DFT results

formula & symmetry & case & functional & calculated band gap [eV] \\
\hline
Te2Se & P63mc & +2% strain applied along the [1-100] axis & GW (G0W0 from r2SCAN) & 0.61 \\